Simulation summary

MACE-MPA-0 (machine-learned potential) gives ZnBeSe2 in Pmc21 a V/N of 20.6 A^3/atom.
optB86b-vdW predicts that As substituting for Sb in CaPtSb in Pnma (25% As) has an electronic DOS in a window of about ±0.4 eV centered on the Fermi energy of 0.410 states/eV per atom.
DFT-LDA predicts that C substituting for N in In3NAsSb in Imm2 (1 in 5) has an electronic DOS in a window of about ±0.4 eV centered on the Fermi energy of 0.247 states/eV per atom.
DFT-LDA gives the (001) surface of Zr2O in P42/mnm (film 9.8 angstroms in thickness) (remark: doubtful: it includes the strain energy of another functional's geometry) a γ_surf of 2.04 J/m2.
N12 predicts that CuHfP2 in P4/nmm (remark: doubtful: it includes the strain energy of another functional's geometry) has an E_form of -0.86 eV atom⁻¹.
rev-vdW-DF2 gives V_Ca⁰ in HfY2CaP4 in P2/m (32-atom cell, chemical potentials of the pure elements) (remark: doubtful: it includes the strain energy of another functional's geometry) a ΔEf of 5.31 eV.
BEEF-vdW gives Ga substituting for Al in Ti3Cu4Al2 in P-3m1 (1 in 8) an electronic DOS in a window of about ±0.4 eV centered on the Fermi energy of 0.588 states/eV per atom, a spin polarization near the Fermi level of 12.26 %, a total magnetic moment per cell of 5.888 Bohr magnetons and a largest local magnetic moment (spin contribution) of 0.628 Bohr magnetons.
DFT-LDA gives the (11-20) surface of Pd3Fe in R-3m (film 8.2 angstroms in thickness) an electronic DOS in a window of about ±0.2 eV centered on the Fermi energy of 1.071 states/eV per atom, a spin polarization near the Fermi level of -32.34 % and a largest local magnetic moment (spin contribution) of 3.248 Bohr magnetons.
M05-2X predicts that Ag_Mg in Cr3InMg2S8 in R-3m (1-in-4 replacement) (remark: not the ground state) has a calculated largest gap near EF of 1.781 eV, a calculated occupied-unoccupied gap of 0.000 eV, a total magnetic moment per cell of 17 Bohr magnetons and a largest local magnetic moment (spin contribution) of 3.203 Bohr magnetons.
r2SCAN meta-GGA gives the (100) surface of Al2InAs3 in Cmc21 (film 12.3 angstroms in thickness) a conduction band minimum below the vacuum level of 3.82 eV.
OFR2 gives Pu_U in α-UH2O4 (1-in-8 replacement) (remark: doubtful: it includes the strain energy of another functional's geometry) a substitutional energy of 1.36 eV.
PET-OMAD-S (machine-learned potential) gives Bi_Sb in Al2GaP2Sb in Imm2 (1-in-5 replacement) a substitutional energy of 0.60 eV.
HISS+SOC gives the (11-20) surface of TiCsO6I in P312 (film 7.8 angstroms in thickness) a calculated VBM–CBM gap of 4.68 eV.
r2SCAN meta-GGA gives the (010) surface of GaAl2P2As in Imm2 (film 7.8 angstroms in thickness) a mean nearest-neighbour (NN) spacing of 2.350 Å, a slab thickness between the outermost nuclei of 6.335 Å and a smallest interatomic separation of 2.323 Å.
DFT-LDA gives NiVGe in P21/m an electronic DOS in a window of about ±0.2 eV centered on the Fermi energy of 0.601 states/eV per atom.
DFT (PBEsol) gives Ni2Co3Ir in P3m1 a V/N of 11.3 A^3/atom.